compound & symmetry & system & method & result \\
\hline
CaGeB$_{3}$ & C2/m & - & GGA-PBE & formation energy per atom -0.37 eV atom⁻¹ \\
NaMgFeF$_{6}$ & P-31c & gap: HSE06, wavelength: 589, thickness: 500 & r2SCAN+U with independent particles and HSE06's gap & ε$_{∞}$ (IPA) 2.15 \\
SnIrBr & P2$_{1}$3 & - & vdW-DF3-opt2 & total magnetic moment per atom 0.00 μB per atom \\
La$_{6}$NiI$_{10}$ & P-1 & - & r2SCAN+rVV10 & formation energy per atom -1.47 eV atom⁻¹ \\
RaCd2As2 & I4/mmm & - & HSE & V/N 27.5 Å³ per atom \\
SrPa$_{2}$O$_{6}$ & Immm & - & r²SCAN & energy relative to competing phases 11 meV atom⁻¹ \\
Na$_{2}$PdBr$_{6}$ & R-3 & - & r2SCAN+rVV10 & theoretical density 4.32 g/cm3; energy relative to competing phases 7 meV atom⁻¹; cohesive energy 2.69 eV atom⁻¹ \\
FrCuCl$_{3}$ & C2/c & - & r2SCAN+rVV10 & V/N 27.2 Å³ per atom \\
LuMn6Al6 & Imm2 & - & r²SCAN & maximum local magnetic moment 3.08 μB; magnetization 0.00 T; magnitude of the spin polarisation P at the Fermi energy 0.0 %; energy by which FM order is favored over the best competing order -160 meV per magnetic atom \\
NaBaYF$_{6}$ & P-62c & - & HSE & theoretical energy band gap 9.07 eV \\
caesium selenide (Cs$_{2}$Se) & I4/mmm & - & r²SCAN & electronic contribution to the dielectric constant from r2SCAN 3.47 \\
Na$_{3}$Zn$_{2}$Bi$_{3}$ & Cmcm & - & r2SCAN+rVV10 & V/N 27.1 Å³ per atom \\